Crystal; Symmetry; Functional; Density of states within about 0.2 eV of the Fermi energy [states/eV per atom]
Zr₂Zn₃; Fdd2; DFT-PBEsol; 0.956